Task: estimate the PBEsol result for the neutral hydrogen interstitial in Ba3Pd4Au4 intermetallic (No. 121) (33-atom supercell, referenced to the pure elements).
Answer: formation enthalpy -0.2 eV

Task: estimate the rev-vdW-DF2 result for a substitutional tellurium impurity at the selenium site (site 1 of 3) in a sheet of ordered HfS0.5Se1.5 (1 of 18 replaced) (remark: doubtful: it includes the strain energy of another functional's geometry).
Answer: energy of substitution 0.9 eV

Q: What does r2SCAN+rVV10 give for the (001) facet of CrRu3 intermetallic (No. 59) (t_film = 9.2 Å)?
A: The γ_surf is 3.1 J/m².

Q: What does r2SCAN give for a neutral molybdenum antisite on the tantalum site (site 2 of 2) in Ta4Mo3 intermetallic (No. 166) (28-atom supercell, Mo-rich conditions)?
A: The formation enthalpy is -0.1 eV.

Task: estimate the r2SCAN result for Sb substituting for Si (4-fold site) in ScPt2Si2 (P4/nmm) (1 in 16).
Answer: DOS within ~0.4 eV of EF 0.411 states/eV per atom

Task: estimate the r2SCAN+D4 result for a substitutional chlorine impurity at the selenium site in ordered Hg0.5Zn0.5Se (No. 115) (1 of 16 replaced) (remark: doubtful: it includes the strain energy of another functional's geometry).
Answer: energy of substitution 0.2 eV

Q: What does r2SCAN give for the (100) surface of BaZnInGa2 (Imm2) (11.3 Å film)?
A: The γ_surf is 0.7 J/m².

Task: estimate the SCAN+rVV10 result for a substitutional selenium impurity at the silicon site in chalcopyrite-type zinc silicon diphosphide (1 of 8 replaced) (remark: doubtful: it includes the strain energy of another functional's geometry).
Answer: energy of substitution 3.3 eV

Q: What does HISS give for MgLuAlO4 (magnesium lutetium aluminum oxide) (No. 160)?
A: The calculated band-gap energy is 6.5 eV.

Task: estimate the HSE03 result for a neutral antimony antisite on the palladium site (5-fold site) in Sr2CaPd3Sb4 (strontium calcium palladium antimonide) (No. 115) (supercell size: 30 atoms).
Answer: DOS within ~0.4 eV of EF 0.369 states/eV per atom

Task: estimate the LDA result for the (010) facet of ordered Rb0.5K0.5PtO2 (No. 38) (t_film = 7.1 Å).
Answer: DOS within ~0.2 eV of EF 0.544 states/eV per atom

Task: estimate the r2SCAN result for ordered CoSbTe0.25S0.75 (No. 1) (remark: doubtful: the average over energy may be far from the value at the Fermi level itself, and can even change the other way).
Answer: DOS within ~0.4 eV of EF 0.229 states/eV per atom